First-principles data

La5FeRe3O16 (P-1) / r²SCAN+U / elastic constant (C45): 3.8 GPa / elastic constant (C46): 4.7 GPa / elastic constant (C56): 2.6 GPa
RhIrZnGa (No. 216) / r²SCAN / elastic constant (C11): 341 GPa / elastic constant (C12): 170 GPa / elastic constant (C44): 116 GPa
ZnPt2RhO6 (Cmmm) / r²SCAN / elastic constant (C44): 25.6 GPa / elastic constant (C55): 70.0 GPa / elastic constant (C66): 119 GPa
Lu6Ge4O17 (No. 13) / r²SCAN / elastic constant (C11): 196 GPa / elastic constant (C12): 92.7 GPa / elastic constant (C13): 110 GPa / elastic constant (C22): 234 GPa / elastic constant (C23): 61.7 GPa / elastic constant (C33): 161 GPa
BaCuRuO5 (P-1) / r²SCAN / elastic constant (C11): 133 GPa / elastic constant (C12): 53.7 GPa / elastic constant (C13): 54.9 GPa / elastic constant (C22): 187 GPa / elastic constant (C23): 66.3 GPa / elastic constant (C33): 138 GPa
BaAu2(SO4)4 (No. 12) / r²SCAN / elastic constant (C11): 20.7 GPa / elastic constant (C12): 9.1 GPa / elastic constant (C13): 10.0 GPa / elastic constant (C22): 92.6 GPa / elastic constant (C23): 22.9 GPa / elastic constant (C33): 37.7 GPa
NiPd (No. 12) / r²SCAN / elastic constant (C11): 291 GPa / elastic constant (C12): 136 GPa / elastic constant (C13): 149 GPa / elastic constant (C22): 306 GPa / elastic constant (C23): 148 GPa / elastic constant (C33): 245 GPa
tetragonal La-1111 / r²SCAN / elastic constant (C11): 169 GPa / elastic constant (C12): 50.5 GPa / elastic constant (C13): 55.4 GPa / elastic constant (C33): 101 GPa / elastic constant (C44): 42.0 GPa / elastic constant (C66): 61.4 GPa
Mg2Ta2VO8 (No. 15) / r²SCAN+U / elastic constant (C11): 227 GPa / elastic constant (C12): 112 GPa / elastic constant (C13): 100 GPa / elastic constant (C22): 263 GPa / elastic constant (C23): 110 GPa / elastic constant (C33): 278 GPa
perovskite lanthanum indate / r²SCAN / elastic constant (C44): 61.5 GPa / elastic constant (C55): 61.2 GPa / elastic constant (C66): 78.4 GPa
V5W3O20 (No. 1) / r²SCAN+U / elastic constant (C45): 0.2 GPa / elastic constant (C46): 0.0 GPa / elastic constant (C56): -0.6 GPa
BaZnBe2(BO3)2F2 (No. 147) / r²SCAN / elastic constant (C11): 322 GPa / elastic constant (C12): 102 GPa / elastic constant (C13): 49.8 GPa / elastic constant (C33): 103 GPa / elastic constant (C44): 42.8 GPa / elastic constant (C14): -11.1 GPa
LaIr2SnP (No. 129) / r²SCAN / elastic constant (C11): 253 GPa / elastic constant (C12): 98.8 GPa / elastic constant (C13): 106 GPa / elastic constant (C33): 232 GPa / elastic constant (C44): 55.9 GPa / elastic constant (C66): 63.9 GPa
CaSc4O6 (No. 63) / r²SCAN / elastic constant (C11): 327 GPa / elastic constant (C12): 109 GPa / elastic constant (C13): 90.0 GPa / elastic constant (C22): 288 GPa / elastic constant (C23): 102 GPa / elastic constant (C33): 252 GPa
Ti5CuZn4 (Pmma) / r²SCAN / elastic constant (C44): 30.3 GPa / elastic constant (C55): 41.7 GPa / elastic constant (C66): 64.9 GPa
HfZr2NiPd3As4 (Pm) / r²SCAN / elastic constant (C46): 2.5 GPa
C6H8Br2HgN2 (No. 2) / r²SCAN+rVV10 / elastic constant (C11): 22.4 GPa / elastic constant (C12): 6.2 GPa / elastic constant (C13): 6.9 GPa / elastic constant (C22): 22.8 GPa / elastic constant (C23): 9.0 GPa / elastic constant (C33): 19.5 GPa
Y6Ag2Ge (No. 189) / r²SCAN / elastic constant (C11): 69.4 GPa / elastic constant (C12): 52.5 GPa / elastic constant (C13): 50.4 GPa / elastic constant (C33): 83.4 GPa / elastic constant (C44): 37.9 GPa
SrFe(PO4)F2 (No. 14) / r²SCAN+U / elastic constant (C11): 197 GPa / elastic constant (C12): 68.2 GPa / elastic constant (C13): 68.1 GPa / elastic constant (C22): 127 GPa / elastic constant (C23): 54.9 GPa / elastic constant (C33): 166 GPa
BaLa(BO3)2 (R-3) / r²SCAN / elastic constant (C11): 122 GPa / elastic constant (C12): 64.5 GPa / elastic constant (C13): 61.3 GPa / elastic constant (C33): 76.6 GPa / elastic constant (C44): 25.0 GPa / elastic constant (C14): 14.8 GPa
MgCo2B2 (No. 139) / r²SCAN / elastic constant (C11): 321 GPa / elastic constant (C12): 157 GPa / elastic constant (C13): 118 GPa / elastic constant (C33): 315 GPa / elastic constant (C44): 115 GPa / elastic constant (C66): 187 GPa
Mg3Au2Bi (No. 123) / r²SCAN / elastic constant (C11): 99.6 GPa / elastic constant (C12): 61.8 GPa / elastic constant (C13): 48.4 GPa / elastic constant (C33): 87.9 GPa / elastic constant (C44): 3.9 GPa / elastic constant (C66): 32.6 GPa
Ba2NdMoO6 (No. 2) / r²SCAN+U / elastic constant (C11): 177 GPa / elastic constant (C12): 103 GPa / elastic constant (C13): 119 GPa / elastic constant (C22): 189 GPa / elastic constant (C23): 105 GPa / elastic constant (C33): 195 GPa
iron metagermanate (No. 15) / r²SCAN+U / elastic constant (C46): 5.3 GPa